compound, space group, system, method, remark, result
Nb2 O9 Sr4, #176, W_{Nb} center, r²SCAN with HSE06 band edges, -, "ZPL energy for hole capture by the 0 charge state 4.11 eV; Franck–Condon relaxation energy on hole trapping by the 0 charge state 1.15 eV; mean energy of the phonons coupled to hole capture by a centre of charge 0 69 meV; Huang–Rhys factor S (lower bound, hole capture, q = 0) 16.6; classical barrier for nonradiative hole capture in charge state 0 1.91 eV; emission peak energy for radiative hole capture in charge state 0 2.96 eV"
Hf3 O8 Si1, #121, "Mn_{Hf} center, 4d position, fractional coordinates 0, 0.5, 0.25", r²SCAN with HSE06 band edges, -, ZPL energy for hole capture by the -2 charge state 3.31 eV; Franck–Condon relaxation energy on hole trapping by the -2 charge state 1.36 eV; mean energy of the phonons coupled to hole capture by a centre of charge -2 57 meV; classical barrier for nonradiative hole capture in charge state -2 0.70 eV; emission peak energy for radiative hole capture in charge state -2 1.95 eV; FWHM at room temperature of the luminescence from hole capture by a centre of charge -2 0.73 eV
Sr2GaNbO6, I4/m, Nb on Ga's site, r²SCAN with HSE06 band edges, further charges may be stable, "ZPL energy for hole capture by the +1 charge state 3.99 eV; Franck–Condon relaxation energy on hole trapping by the +1 charge state 0.73 eV; mean energy of the phonons coupled to hole capture by a centre of charge +1 96 meV; Huang–Rhys factor S (lower bound, hole capture, q = +1) 7.7; classical barrier for nonradiative hole capture in charge state +1 3.60 eV; emission peak energy for radiative hole capture in charge state +1 3.25 eV"
Ba2 O6 Sn1 Ti1, #225, Fe_{Sn} center, r²SCAN with HSE06 band edges, further charges may be stable, ZPL energy for electron capture by the 0 charge state 2.90 eV; Franck–Condon shift for electron capture at charge 0 1.30 eV; average phonon energy for electron capture in charge state 0 65 meV; lower bound on the HR factor for electron capture at charge 0 20.0; classical nonradiative multiphonon (NMP) barrier for electron capture in charge state 0 0.50 eV; peak photon energy emitted if electron capture by the 0 charge state is radiative 1.61 eV
2H-MoTe2, P63/mmc, Te on Mo's site, r²SCAN+rVV10 with HSE06 band edges, -, ZPL energy for hole capture by the -1 charge state 0.63 eV; Franck–Condon relaxation energy on hole trapping by the -1 charge state 0.03 eV; emission peak energy for radiative hole capture in charge state -1 0.60 eV; FWHM at room temperature of the luminescence from hole capture by a centre of charge -1 0.10 eV
In2O3, Pbcn, "N on O's site, site 8d at 0.15 0.39 0.4", r²SCAN with HSE06 band edges, -, "ZPL energy for hole capture by the -1 charge state 2.11 eV; Franck–Condon relaxation energy on hole trapping by the -1 charge state 0.79 eV; mean energy of the phonons coupled to hole capture by a centre of charge -1 44 meV; Huang–Rhys factor S (lower bound, hole capture, q = -1) 18.0; classical barrier for nonradiative hole capture in charge state -1 0.55 eV; emission peak energy for radiative hole capture in charge state -1 1.32 eV"
stannite Cu2HgSiTe4, I-42m, Cr on Cu's site, HSE06, -, ZPL energy for electron capture by the +1 charge state 0.65 eV; peak photon energy emitted if electron capture by the +1 charge state is radiative 0.55 eV
Mg3 Nb2 O8, #64, Nbᵢ center, r²SCAN with HSE06 band edges, -, ZPL energy for electron capture by the +5 charge state 3.66 eV; Franck–Condon shift for electron capture at charge +5 0.55 eV; average phonon energy for electron capture in charge state +5 68 meV; lower bound on the HR factor for electron capture at charge +5 8.0; classical nonradiative multiphonon (NMP) barrier for electron capture in charge state +5 4.46 eV; peak photon energy emitted if electron capture by the +5 charge state is radiative 3.12 eV
ferroelectric orthorhombic HfO₂, -, Bi_{Hf} center, r²SCAN with HSE06 band edges, further charges may be stable, ZPL energy for electron capture by the +1 charge state 3.97 eV; Franck–Condon shift for electron capture at charge +1 1.02 eV; average phonon energy for electron capture in charge state +1 75 meV; lower bound on the HR factor for electron capture at charge +1 13.6; classical nonradiative multiphonon (NMP) barrier for electron capture in charge state +1 2.13 eV; peak photon energy emitted if electron capture by the +1 charge state is radiative 2.95 eV
mullite-type Bi2Al4O9, -, "Bi on Al's site, site 4e at 0 0 0.26", r²SCAN with HSE06 band edges, further charges may be stable, ZPL energy for electron capture by the +2 charge state 2.05 eV
CuAu-type CuInS₂, -, vanadium substituting for Cu, HSE06, further charges may be stable, ZPL energy for electron capture by the +2 charge state 1.00 eV; Franck–Condon shift for electron capture at charge +2 0.35 eV; average phonon energy for electron capture in charge state +2 34 meV; lower bound on the HR factor for electron capture at charge +2 10.4; classical nonradiative multiphonon (NMP) barrier for electron capture in charge state +2 0.30 eV; peak photon energy emitted if electron capture by the +2 charge state is radiative 0.65 eV
Ba2OSe, Pmn21, interstitial O, r²SCAN+rVV10 with HSE06 band edges, further charges may be stable, ZPL energy for electron capture by the -1 charge state 1.42 eV
ScTaO4, Pnc2, W on Ta's site, r²SCAN with HSE06 band edges, further charges may be stable, ZPL energy for hole capture by the 0 charge state 3.84 eV
Mg1 Nb2 O6, #60, W_{Nb} center, r²SCAN with HSE06 band edges, further charges may be stable, "ZPL energy for hole capture by the 0 charge state 4.14 eV; Franck–Condon relaxation energy on hole trapping by the 0 charge state 0.97 eV; mean energy of the phonons coupled to hole capture by a centre of charge 0 82 meV; Huang–Rhys factor S (lower bound, hole capture, q = 0) 11.9; classical barrier for nonradiative hole capture in charge state 0 2.58 eV; emission peak energy for radiative hole capture in charge state 0 3.17 eV"
N3 Sr2 V1, #15, vanadium self-interstitial, r²SCAN with HSE06 band edges, -, "ZPL energy for electron capture by the +5 charge state 1.40 eV; Franck–Condon shift for electron capture at charge +5 0.29 eV; average phonon energy for electron capture in charge state +5 80 meV; peak photon energy emitted if electron capture by the +5 charge state is radiative 1.10 eV; spectral width of the emission at room temperature (e⁻ capture, initial q = +5) 0.38 eV"
Tb3WO6(BO3), P63, interstitial W, r²SCAN with HSE06 band edges, further charges may be stable, ZPL energy for electron capture by the +5 charge state 2.94 eV; Franck–Condon shift for electron capture at charge +5 1.46 eV; average phonon energy for electron capture in charge state +5 47 meV; lower bound on the HR factor for electron capture at charge +5 31.0; classical nonradiative multiphonon (NMP) barrier for electron capture in charge state +5 0.37 eV; peak photon energy emitted if electron capture by the +5 charge state is radiative 1.47 eV
Mg1 N5 O2 P3 Sr1, #14, "F_{O} center, Wyck. 4e, frac. coords [0.28, 0.55, 0.45]", r²SCAN with HSE06 band edges, -, ZPL energy for electron capture by the 0 charge state 2.84 eV; Franck–Condon shift for electron capture at charge 0 1.39 eV; average phonon energy for electron capture in charge state 0 82 meV; lower bound on the HR factor for electron capture at charge 0 16.8; classical nonradiative multiphonon (NMP) barrier for electron capture in charge state 0 0.38 eV; peak photon energy emitted if electron capture by the 0 charge state is radiative 1.45 eV
wadeite (K₂ZrSi₃O₉), -, vanadium substituting for Zr, r²SCAN with HSE06 band edges, -, "ZPL energy for hole capture by the -1 charge state 3.93 eV; Franck–Condon relaxation energy on hole trapping by the -1 charge state 1.12 eV; mean energy of the phonons coupled to hole capture by a centre of charge -1 92 meV; Huang–Rhys factor S (lower bound, hole capture, q = -1) 12.2; classical barrier for nonradiative hole capture in charge state -1 1.77 eV; emission peak energy for radiative hole capture in charge state -1 2.82 eV"
As2 La1 O2 Y1 Zn2, #99, Zr_{La} center, r²SCAN with HSE06 band edges, further charges may be stable, ZPL energy for hole capture by the 0 charge state 1.34 eV; Franck–Condon relaxation energy on hole trapping by the 0 charge state 0.31 eV; mean energy of the phonons coupled to hole capture by a centre of charge 0 51 meV; emission peak energy for radiative hole capture in charge state 0 1.03 eV; FWHM at room temperature of the luminescence from hole capture by a centre of charge 0 0.34 eV
zinc-blende GaSb, -, Sb_{Ga} center, DD-RSH-CAM, -, "ZPL energy for electron capture by the +2 charge state 0.60 eV; Franck–Condon shift for electron capture at charge +2 0.12 eV; average phonon energy for electron capture in charge state +2 19 meV; peak photon energy emitted if electron capture by the +2 charge state is radiative 0.49 eV; spectral width of the emission at room temperature (e⁻ capture, initial q = +2) 0.19 eV"
B-Ta2O5, C2/c, Ir on Ta's site, r²SCAN with HSE06 band edges, -, "ZPL energy for hole capture by the -1 charge state 2.38 eV; Franck–Condon relaxation energy on hole trapping by the -1 charge state 0.72 eV; mean energy of the phonons coupled to hole capture by a centre of charge -1 76 meV; Huang–Rhys factor S (lower bound, hole capture, q = -1) 9.5; classical barrier for nonradiative hole capture in charge state -1 0.96 eV; emission peak energy for radiative hole capture in charge state -1 1.66 eV"
As3 Hf2 Na1 O12, #167, Nb_{Hf} center, r²SCAN with HSE06 band edges, -, ZPL energy for hole capture by the -1 charge state 3.63 eV
Bi12GeO20, I23, interstitial O, r²SCAN with HSE06 band edges, further charges may be stable, "ZPL energy for electron capture by the 0 charge state 2.07 eV; Franck–Condon shift for electron capture at charge 0 1.25 eV; average phonon energy for electron capture in charge state 0 58 meV; classical nonradiative multiphonon (NMP) barrier for electron capture in charge state 0 0.14 eV; peak photon energy emitted if electron capture by the 0 charge state is radiative 0.82 eV; spectral width of the emission at room temperature (e⁻ capture, initial q = 0) 0.70 eV"
cubic spinel Ge₃N₄, -, Nᵢ center, r²SCAN with HSE06 band edges, further charges may be stable, ZPL energy for hole capture by the 0 charge state 1.75 eV; Franck–Condon relaxation energy on hole trapping by the 0 charge state 0.78 eV; mean energy of the phonons coupled to hole capture by a centre of charge 0 83 meV; classical barrier for nonradiative hole capture in charge state 0 0.30 eV; emission peak energy for radiative hole capture in charge state 0 0.97 eV; FWHM at room temperature of the luminescence from hole capture by a centre of charge 0 0.62 eV